Simulation summary

gaseous formic acid (HCOOH), C atom (bonded to H and 2 O), one molecule in free space
functional: HSE06 ΔSCF on r2SCAN+rVV10 geometries
C 1s photoelectron peak position on a vacuum-referenced binding-energy scale calibrated with one experimental line: 295.91 eV
C 1s binding energy shift relative to C bonded to 4 H in gas-phase CH₄: 5.07 eV

an isolated pair of neutral Si and V atoms, lowest electronic state found, spin-unrestricted
functional: scalar-relativistic LDA
remark: unlike r2SCAN's
number of unpaired electrons (nα − nβ) at r = 0.35 Å: 1
number of unpaired electrons (nα − nβ) at r = 0.7 Å: 1
number of unpaired electrons (nα − nβ) at r = 0.8 Å: 1

Mg-substituted SrTiO₃ perovskite (1 Mg replacing Ti, 1 O vacancy, 4-f.u. cell), 0 K clamped monodomain response, lowest-energy atomic arrangement found, zero-stress geometry in Pm, axes apc ≤ bpc ≤ cpc
functional: DFT-PBEsol
remark: the same calculation in r2SCAN+rVV10 missed its lab check; a very soft mode makes the permittivity uncertain along one axis; the cell is polar, so this may be a frozen ferroelectric's response; omits the quantum motion that keeps real SrTiO3 non-polar
minimum eigenvalue of the total (electronic + ionic) dielectric tensor: 74.4
second-largest eigenvalue of the total (electronic + ionic) dielectric tensor: 122
largest eigenvalue of the static dielectric tensor: 228

bilayer α-In₂Se₃ with oppositely polarized layers (tetrahedral sides outward) sliding from AbBcA BaCcB into AbBcA CbAaC registry, under -4% biaxial strain, stacking listed bottom to top, anions in uppercase
functional: rev-vdW-DF2
remark: not checked against measurements; a layer's own planes slip at some shifts, so it may keep its form only by symmetry; sensitive to the choice of valence shells; a change to the β form may be easier than sliding
energy barrier for interlayer sliding: 18.33 meV per unit cell
activation energy per unit area for layer sliding: 1.396 meV/Å^2

the aqueous cleavage of the B-O bond of BF2-OSi(OH)3 (a cluster model of borosilicate glass) by HF with H3O⁺, 3 further explicit waters, etchant at 1 mol/L, its parts already together, associative path
functional: ωB97M-V/C-PCM//B3LYP-D4
remark: this method missed its lab check; no saddle was found, so a constrained structure stands in for it
ΔG‡ for B-O bond cleavage via TS3 measured from the separated reactants at 25 °C: 40.6 kJ/mol

low-k organosilicate glass (SiCOH) with a 2:3 CH3:Si ratio (Si₂₇C₁₈O₄₅H₅₄ supercell), one CO molecule
functional: PBE0-D3(BJ) on r2SCAN+rVV10 geometries
remark: not checked against measurements; the glass is a bond-switching model
solution energy at the most stable site (relative to the free gas, negative if bound, median of 5 cells): -0.25 eV

CH₂CHOH/Rh(111) adsorption system
functional: rev-vdW-DF2
zero-point energy change on adsorption (ΔZPE): 0.01 eV
sum of net atomic Bader charges over the adsorbate: -0.10 e
adsorption-induced work function change at a coverage of one adsorbate per 1.01 nm²: -0.60 eV
maximum harmonic vibrational wavenumber of the adsorbate: 3463 cm-1

gaseous WI5, name: tungsten pentaiodide
functional: B2GP-PLYP-D3(BJ)//ωB97X-D3(BJ)
remark: not checked against measurements; probably a little low, as the bonds to iodine come out too short
vertical electron affinity (VEA): 2.80 eV
anion VDE: 3.17 eV

β-Ga2O3 (C2/m), As on O's site, charge +2, spin 1/2, on the O site with 3 Ga at a mean 1.91 Å, about C1 symmetry, nucleus: Ga with 4 O at 1.82 to 1.89 Å, 3.06 Å from the atom with the most spin
functional: DFT-HSE06
remark: this charge is never the stable one
CQ(⁶⁹Ga): 15.1 MHz
η_EFG: 0.32
net spin within the atom's Voronoi cell: 0.004 electrons
Ns↑ − Ns↓ in the atom's PAW sphere: -0.001 electrons
Np↑ − Np↓ in the atom's PAW sphere: -0.002 electrons

gaseous GeF(OH), name: fluoro(hydroxo)germanium
functional: binary-encounter-Bethe (BEB) theory on Hartree-Fock orbitals with an ωB97M-V threshold
remark: not checked against measurements
k_ion (Maxwellian electrons, kBT = 2 eV): 7e-17 m³/s
k_ion (Maxwellian electrons, kBT = 3 eV): 6.9e-16 m³/s
k_ion (Maxwellian electrons, kBT = 5 eV): 5.3e-15 m³/s
k_ion (Maxwellian electrons, kBT = 10 eV): 3.2e-14 m³/s

monoclinic Ni₃Ta, r2SCAN-optimized geometry with lattice parameters a < b < c
functional: LAK
⟨vF⟩: 3.19 ×10⁵ m/s

gas-phase dissociative ionization e⁻ + tBuCOOH → (CH3)2CC(O)OH⁺ (rearranged) + CH3 + 2 e⁻, parent molecule: pivalic acid
functional: CCSD(T)//ωB97X-D3(BJ)
0 K thermochemical threshold energy: 10.47 eV